Computed values

crystal & space group & system & theory & result \\
\hline
monoclinic NbW$_2$HfO$_8$ & P2/m, monoclinic & - & DFT (PBEsol) & lattice constant a 4.920 Å; lattice constant b 2.879 Å; lattice constant c 9.834 Å \\
TaVO5 & P21/m & (010) surface, 5.6 Å film & LDA+U & theoretical smallest direct gap 2.296 eV \\